First-principles data

* hydroxylated (101) face of α-cristobalite SiO2 with 4.9 OH nm⁻² present as single silanols, band of the Si-O stretch of O bonded to Hf and Si (mixed with the antisymmetric Hf-O stretch of O bonded to Hf and Si; the lower in wavenumber of 2 such; one mode per cell) at the reacting site after the step Hf-O-H* + SiMe3(NMe2) → Hf-O-SiMe3* + HNMe2 (earlier: HfCl4 binds at O-H and loses Cl as HCl, then H2O replaces the grafted group's Cl with OH, releasing HCl (three times)), 1.6 nm² per periodic cell: r²SCAN+rVV10 (remark: such values missed their lab check in r2SCAN+rVV10; the product may have lower forms) harmonic vibrational wavenumber ν̃ 931 cm^-1, harmonic freq. (deuterated, H → D) 930 cm^-1
* amorphous InGaZnO4 slab bearing 6.9 OH per square nanometer of surface, band of the bend of OH bonded to Ga (one mode per cell) at the reacting site after the step O-SiH2(NEt2)* + H2O → O-SiH2(OH)* + HNEt2 (earlier: SiH2(NEt2)2 binds at O-H and loses NEt2 as HNEt2), 1.2 nm² per periodic cell: DFT-PBEsol (remark: such values missed their lab check in r2SCAN+rVV10; one small patch, and a learned potential made the glass; the product may have lower forms) harmonic vibrational wavenumber ν̃ 825 cm^-1
* (0001) surface of β-Si3N4 bearing 6.0 NH2 and 6.0 NH per square nanometer, band of the antisymmetric C-H stretch of CH3 bonded to N (the lower in wavenumber of 2 such; 2 modes per cell) at the reacting site after the step N-H* + Mo(NtBu)2(NMe2)2 → N-Mo(NtBu)2(NMe2)* + HNMe2, 1.5 nm² per periodic cell: DFT-PBEsol (remark: such values missed their lab check in r2SCAN+rVV10; the product may have lower forms) mean harmonic wavenumber weighted by IR intensity 2915 cm^-1
* otherwise H-covered Si(110), band of the Si-H stretch of SiH bonded to three Si (4 modes per cell) beside the reacting site before the step GaCl3(g) → GaCl2* + Cl* (at two bonded surface atoms (bare Si and bare Si)), 1.3 nm² cell: DFT-PBEsol mean harmonic wavenumber weighted by IR intensity 2081 cm^-1
* hydroxylated α-Al2O3(0001), with 15.3 bridging OH per nm², band of the Al-O stretch of OH bonded to two Al and Ru (one mode per cell) at the reacting site after the step Ru(chd)(CO)3 → Ru(chd)(CO)2* + CO (chd = 1,3-cyclohexadiene), 1.4 nm² cell: r²SCAN+rVV10 (remark: such values missed their lab check in r2SCAN+rVV10; the product may have lower forms; less sure, as it couples to atoms that were held) harmonic vibrational wavenumber ν̃ 586 cm^-1
* cubic yttrium oxide, H_i-H_i complex, charge 0, C1 symmetry, local vibrational mode: the 4th highest of 6: DFT-r2SCAN (remark: the structure may be metastable in r2SCAN) ω_harm 961 cm^-1, harmonic vibrational frequency of the doubly deuterated defect (both H → D) 705 cm^-1
* pristine Ir(111), band of the C-C stretch of CH3 bonded to C (2 modes per cell) at the reacting site after the step ZnEt2 → ZnEt* + Et*, 1.0 nm² per periodic cell: r²SCAN+rVV10 (remark: such values missed their lab check in r2SCAN+rVV10; noisy force constants; the product may have lower forms) mean harmonic wavenumber weighted by IR intensity 1006 cm^-1, harmonic freq. (deuterated, H → D) 882 cm^-1
* (-111) facet of monoclinic HfO2 hydroxylated to 2.3 terminal and 2.3 bridging OH sites per nm², band of the O-H stretch of OH bonded to two Hf (3 modes per cell) at the reacting site before the step O-H* + O-Hf(OH)3* → (O)2Hf(OH)2* + H2O (earlier: HfCl4 binds at O-H and loses Cl as HCl, then H2O replaces the grafted group's Cl with OH, releasing HCl (three times)), 1.3 nm² per periodic cell: rev-vdW-DF2 (remark: such values missed their lab check in r2SCAN+rVV10) mean harmonic wavenumber weighted by IR intensity 3618 cm^-1
* hydrogen-terminated Si-face 4H-SiC(0001) surface (one H on each surface Si), gain peak (mostly the antisymmetric deformation of CH3 bonded to N; the higher in wavenumber of 2 such) in the infrared difference spectrum (after less before, reacting groups only, field normal to the surface, 20 cm-1 line width) of the step Si-H* + Hf(NMe2)4 → Si-Hf(NMe2)3* + HNMe2, 1.0 nm² per periodic cell: r²SCAN+rVV10 (remark: the product may have lower forms) harmonic vibrational wavenumber ν̃ 1507 cm^-1
* hexagonal La2O3 (P-3m1), Ge on La's site next to Si on La's site, charge 0, C1 but nearly Cs symmetry, local vibrational mode: the 3rd highest of 4 found about its light atoms, mainly a stretch of O-Si: PBEsol at r²SCAN's lattice (remark: its lab check passed, but had no case like this) ω_harm 792 cm^-1
* wurtzite gallium nitride, B_Ga-As_N complex, charge +2, C1 symmetry, local vibrational mode: the 3rd highest of 8, mostly of atoms other than the defect's B: RPBE at r²SCAN's lattice (remark: may lie within the host's longitudinal optical band) ω_harm 765 cm^-1
* h-BN (P63/mmc), O on N's site next to interstitial H, at the measured lattice, charge +1, Cs symmetry, local vibrational mode: the only one, mainly a stretch of B-H: DFT-r2SCAN ω_harm 1673 cm^-1, harmonic frequency calculated in the 96-atom host supercell with one k-point 1652 cm^-1